First-principles data

Fm-3m Al(111) on Pm-3m ScAl3(100), fit 4 by r2SCAN+rVV10 → ideal work of separation (W_sep) 2.06 J/m^2, minimum atom–atom distance between film and substrate 2.62 angstrom, contact potential across the interface 0.332 eV
Pn-3m Cu2O(111) on top of P63/mmc MoSe2(0001) by r2SCAN+rVV10 → ideal work of separation (W_sep) 0.544 J/m^2, minimum atom–atom distance between film and substrate 2.60 angstrom, dipole potential step across the interface 0.553 eV
Cmcm TiSi2(010) on Fm-3m Ir(110) by r2SCAN+rVV10 → ideal work of separation (W_sep) 5.24 J/m^2, minimum atom–atom distance between film and substrate 2.28 angstrom, contact potential across the interface -0.791 eV
Fm-3m ZrO2(110) on top of R-3c AlF3(01-12) by r2SCAN+rVV10 → ideal work of separation (W_sep) 0.548 J/m^2, minimum atom–atom distance between film and substrate 2.23 angstrom, dipole potential step across the interface 0.542 eV
Cmcm VB(001) on top of I4/mmm NbPd3(001) by r2SCAN+rVV10 → ideal work of separation (W_sep) 4.95 J/m^2, minimum atom–atom distance between film and substrate 2.19 angstrom, contact potential across the interface -0.672 eV
I4/mmm Ba4Sb2O(001) on top of I-42d ZnSnAs2(100) by r2SCAN+rVV10 → ideal work of separation (W_sep) 0.866 J/m^2, minimum atom–atom distance between film and substrate 2.64 angstrom, dipole potential step across the interface -0.896 eV
P-3m1 ThCu2P2(0001) on top of P63/mmc MoTe2(0001) by r2SCAN+rVV10 → ideal work of separation (W_sep) 0.492 J/m^2, minimum atom–atom distance between film and substrate 3.01 angstrom, dipole potential step across the interface 0.357 eV
Pbcn CaNb2O6(010) on top of Fd-3m Si(110) by r2SCAN+rVV10 → ideal work of separation (W_sep) 1.52 J/m^2, minimum atom–atom distance between film and substrate 1.69 angstrom, dipole potential step across the interface -0.734 eV
I4/mcm W5Si3(101) on top of P-31m Ta2N(10-10) by r2SCAN+rVV10 → ideal work of separation (W_sep) 5.15 J/m^2, minimum atom–atom distance between film and substrate 2.10 angstrom, contact potential across the interface 0.126 eV
Cmce P(010) on P63/mmc InGaO3(10-12) by r2SCAN+rVV10 → ideal work of separation (W_sep) 0.622 J/m^2, minimum atom–atom distance between film and substrate 1.57 angstrom, dipole potential step across the interface -0.907 eV
Pm-3m LaPb3(100) on Ccce AuSn4(001) by r2SCAN+rVV10 → ideal work of separation (W_sep) 1.35 J/m^2, minimum atom–atom distance between film and substrate 3.11 angstrom, contact potential across the interface -0.970 eV
I4/mmm Sr4As2O(001) on P21 HfZrO4(001) [ferroelectric hafnia (100)] by r2SCAN+rVV10 → ideal work of separation (W_sep) 1.27 J/m^2, minimum atom–atom distance between film and substrate 2.52 angstrom, dipole potential step across the interface -1.54 eV
P-3m1 MgBr2(0001) on top of P4/nmm SnO(001) by r2SCAN+rVV10 → ideal work of separation (W_sep) 0.170 J/m^2, minimum atom–atom distance between film and substrate 3.95 angstrom, dipole potential step across the interface -0.121 eV
P-43m Cu3TaSe4(110) on top of Fd-3m Si(100), fit 3 by r2SCAN+rVV10 → ideal work of separation (W_sep) 1.02 J/m^2, minimum atom–atom distance between film and substrate 2.23 angstrom, dipole potential step across the interface -0.836 eV
Pnnm CrB4(101) on Pm-3m LuMg(100) by r2SCAN+rVV10 → ideal work of separation (W_sep) 3.31 J/m^2, minimum atom–atom distance between film and substrate 2.38 angstrom, contact potential across the interface 2.08 eV
Fd-3m ScNi2(111) on top of Cmce LaOS(111) by r2SCAN+rVV10 (remark: this method failed a lab check: work of separation) → ideal work of separation (W_sep) 2.57 J/m^2